DFT results

crystal	symmetry	functional	result
Ba1 Ge6 Ru3	Cmcm	r2SCAN meta-GGA	mean Bader basin volume (Ba) 27.1 Å³; mean Bader basin volume (Ru) 17.4 Å³; mean Bader basin volume (Ge) 19.8 Å³
Ag1 Cs1 F5	Immm	r2SCAN meta-GGA	energy above hull 6 meV/atom; cohesive energy 2.83 eV/atom; density 4.46 g/cm³
YPtAl3	I4mm	r2SCAN meta-GGA	mean Bader basin volume (Y) 16.4 Å³; mean Bader basin volume (Pt) 36.8 Å³; mean Bader basin volume (Al) 14.0 Å³
Bi2 O6 Ti1 Zn1	Cm	r2SCAN + SOC	valence spin splitting 0.00 meV; conduction spin splitting 66 meV; conduction spin splitting coefficient α 0.77 eV Å
Sr1 Tl1	Pm-3m	r2SCAN meta-GGA	plasma frequency 5.88 eV; rms Fermi velocity 9.25 ×10⁵ m/s; resistivity times mean free path 13.6 ×10⁻¹⁶ Ω m²
O13 Sc2 Te5	P-1	r2SCAN+rVV10	electrons per atom (filled shells, Sc 3d) 1.1; band centre from the valence band top (filled shells, Sc 3d) -3.28 eV; electrons per atom (filled shells, Te 5s) 1.4; band centre from the valence band top (filled shells, Te 5s) -8.05 eV; electrons per atom (filled shells, Te 5p) 1.9; band centre from the valence band top (filled shells, Te 5p) -4.40 eV
Al1 Au1 In1	P4/nmm	r2SCAN meta-GGA	formation energy -0.38 eV/atom
C12H8N2O4S3	P21212	r2SCAN+rVV10 shifted to the HSE06 gap	refractive index at 589 nm (along a) 2.21; refractive index at 589 nm (along b) 2.27; refractive index at 589 nm (along c) 1.94
Ir3 Rh1 Ta4	Pmmm	r2SCAN meta-GGA	mean Bader charge (Ta) 1.26 e; mean Bader charge (Rh) -0.93 e; mean Bader charge (Ir) -1.37 e
YVSn	P4/nmm	r2SCAN meta-GGA	log moment slope with log volume 1.14; hydrostatic bulk modulus 73.9 GPa
Ca1 Pd9 Sc2	R-3m	r2SCAN meta-GGA	volume 17.5 Å³/atom
Ga2 Se6 Zn3	R3	r2SCAN meta-GGA	gap slope with pressure 48.9 meV/GPa; calculated gap slope with log volume -2.25 eV; calculated least direct gap slope with log volume -2.29 eV; hydrostatic bulk modulus 46.0 GPa